Calculated properties

AlN(10-10) surface without adsorbates, reaction Ga(C2H5)3(g) → Ga(C2H5)2* + C2H5* (dissociative adsorption; Ga(C2H5)2 goes to the N atom and C2H5 to the Al atom) at two top atoms that face each other across a trough (bare Al and bare N), 1.23 nm² simulation cell | rev-vdW-DF2//r2SCAN+rVV10 (remark: not checked against measurements) | adsorption energy before reaction (negative if bound) -2.22 eV | reaction energy (from the separated reactants to the product) -2.11 eV
pristine GaAs(110), etch step *GaF + F2(g) → *GaF-F + F (on 1 As), where F is shared with Ga (F2 splitting its F-F bond; once the site has reacted with 1 F2), lateral cell size: 1.35 nm² | r2SCAN+rVV10 (remark: not checked against measurements) | adsorption energy before reaction (negative if bound) -0.16 eV | reaction energy (from the separated reactants to the product) -5.45 eV
(101) face of α-cristobalite (SiO2) bearing 4.9 single silanols (≡Si–OH) per square nanometre, reaction O-GaMe2* + N2O → O-GaMe(OMe)* + N2 (oxidant's insertion; following O-H* + GaMe3 → O-GaMe2* + CH4; the grafted Ga is bonded to one O and one OH of the surface), computational cell spanning 1.63 nm^2 | HSE06-D3(BJ)//r2SCAN+rVV10 with a CCSD(T) cluster correction (remark: not checked against measurements) | adsorption energy before reaction (negative if bound) -0.26 eV | reaction energy (from the separated reactants to the separated products) -3.43 eV | reaction energy (from the separated reactants to the adsorbed products, before desorption) -3.56 eV | desorption energy of the gaseous product 0.13 eV
fully F-passivated 4H-SiC(000-1) surface, with one F bonded to every outermost C atom, etch step F(g) → F (on its neighbour Si), with the surface's C-Si parted (the first reaction of F• near the C-Si back bond of (*Si)3CF), in-plane supercell area: 0.98 nm2 | HSE06-D3(BJ)//r2SCAN+rVV10 (remark: not checked against measurements; on the hexagonally stacked one of this polytype's two terraces) | adsorption energy before reaction (negative if bound) -0.03 eV
(10-14) facet of NiCl2, ligand transfer Cl* + Zn(CH3)2 → CH3* + ZnCl(CH3), which hands CH3 to a top Ni atom (originally bonded to 5 Cl), in-plane supercell area: 1.44 nm2 | rev-vdW-DF2//r2SCAN+rVV10 (remark: not checked against measurements) | adsorption energy before reaction (negative if bound) -0.53 eV | reaction energy (from the separated reactants to the separated products, in the surface's lowest form found) 0.52 eV
silicon (100) surface in the 2×1 reconstruction with one chlorine atom at each end of every dimer, etch step (*Si)2(*SiCl)SiCl + CF3(g) → (*Si)(*SiCl)SiCl(CF3) + *Si• (CF3• breaking the Si-Si back bond), lateral cell size: 1.18 nm² | RPBE//r2SCAN+rVV10 (remark: not checked against measurements) | adsorption energy before reaction (negative if bound) 0.07 eV | reaction energy (from the separated reactants to the product) 0.94 eV
(100) facet of LiF, ligand transfer F* + SiHCl(CH3)2 → Cl* + SiHF(CH3)2, which hands Cl to a top Li atom (originally bonded to 5 F), in-plane supercell area: 1.18 nm2 | HSE06-D3(BJ)//r2SCAN+rVV10 (remark: not checked against measurements) | adsorption energy before reaction (negative if bound) -0.57 eV | reaction energy (from the separated reactants to the adsorbed products, before desorption) 0.24 eV | reaction energy (from the separated reactants to the separated products, in the surface's lowest form found) -0.20 eV
hydrogen-terminated (100) surface of Si0.5Ge0.5 (2×1 reconstruction, one H per dimer atom), reaction Si-H* + Si2Cl6 → Si-Si(SiCl3)Cl2* + HCl (ligand exchange on a hydrogen-ended surface; SiCl3 = trichlorosilyl), 1.22 nm² simulation cell | HSE06-D3(BJ)//r2SCAN+rVV10 (remark: not checked against measurements; one random arrangement of the alloy) | adsorption energy before reaction (negative if bound) -0.72 eV | reaction energy (from the separated reactants to the separated products) 0.00 eV | reaction energy (from the separated reactants to the separated products, at the best site found) -0.10 eV | reaction energy (from the separated reactants to the adsorbed products, before desorption) -0.05 eV | desorption energy of the gaseous product 0.05 eV
(0001) facet of LaF3, ligand transfer F* + AlCl3 → Cl* + AlFCl2, which hands Cl to a top La atom (originally bonded to 9 F), in-plane supercell area: 1.33 nm2 | rev-vdW-DF2//r2SCAN+rVV10 (remark: not checked against measurements) | adsorption energy before reaction (negative if bound) -1.98 eV | reaction energy (from the separated reactants to the separated products) -0.35 eV | reaction energy (from the separated reactants to the adsorbed products, before desorption) -2.53 eV | desorption energy of the gaseous product 2.18 eV
clean monoclinic HfO2(-111), reaction ZrCp(NMe2)3 → Zr(C5H5)(NMe2)2* + NMe2* (dissociative adsorption), 1.31 nm² simulation cell | HSE06-D3(BJ)//r2SCAN+rVV10 (remark: not checked against measurements; a more strongly bound state lies off this path) | adsorption energy before reaction (negative if bound) -3.06 eV
HfF4(100), ligand transfer F* + TiCl4 → Cl* + TiFCl3, which hands Cl to a top Hf atom (originally bonded to 6 F; already with 2 Cl in place of as many F), 1.52 nm² cell | HSE06-D3(BJ)//r2SCAN+rVV10 (remark: not checked against measurements) | adsorption energy before reaction (negative if bound) -0.85 eV
bare anatase TiO2(101), reaction TiCl4 → TiCl3* + Cl* (dissociative adsorption), computational cell spanning 1.16 nm^2 | r2SCAN+rVV10 (remark: not checked against measurements) | adsorption energy before reaction (negative if bound) -1.78 eV | reaction energy (from the separated reactants to the product) -1.70 eV
hydroxylated rutile SnO2(110) with terminal OH at 4.7 nm⁻² and bridging OH at 4.7 nm⁻², reaction O-H* + Sn(tBu)(NMe2)3 → O-Sn(tBu)(NMe2)2* + HNMe2 (first ligand exchange), 1.29 nm² simulation cell | rev-vdW-DF2//r2SCAN+rVV10 (remark: not checked against measurements; sensitive to the slab's thickness) | adsorption energy before reaction (negative if bound) -0.97 eV | reaction energy (from the separated reactants to the separated products) -0.78 eV | reaction energy (from the separated reactants to the separated products, at the best site found) -1.12 eV | reaction energy (from the separated reactants to the adsorbed products, before desorption) -1.54 eV | desorption energy of the gaseous product 0.76 eV
6-fold site of α-AlF3(01-12), ligand transfer F* + Sn(acac)2 → acac* + SnF(acac), which hands acac to a top Al atom (originally bonded to 6 F), in-plane supercell area: 1.92 nm2 | HSE06-D3(BJ)//r2SCAN+rVV10 (remark: not checked against measurements) | adsorption energy before reaction (negative if bound) -1.65 eV | reaction energy (from the separated reactants to the adsorbed products, before desorption) -3.70 eV | reaction energy (from the separated reactants to the separated products, in the surface's lowest form found) -1.45 eV
H-terminated Ge(111) (one H per surface Ge atom), etch step (*Ge)3GeH + MeOH(g) → (*Ge)3Ge(OCH3) + H2(g) (MeOH replacing H), lateral cell size: 1.25 nm² | r2SCAN+rVV10 (remark: not checked against measurements) | adsorption energy before reaction (negative if bound) -0.21 eV | reaction energy (from the separated reactants to the separated products) -0.14 eV | reaction energy (from the separated reactants to the adsorbed products, before desorption) -0.19 eV | desorption energy of the gaseous product 0.05 eV
(001) facet of SnF4, ligand transfer F* + BCl3 → Cl* + BFCl2, which hands Cl to a top Sn atom (originally bonded to 6 F; already with 2 Cl in place of as many F), in-plane supercell area: 1.65 nm2 | RPBE//r2SCAN+rVV10 (remark: not checked against measurements) | adsorption energy before reaction (negative if bound) 0.13 eV | reaction energy (from the separated reactants to the adsorbed products, before desorption) 0.64 eV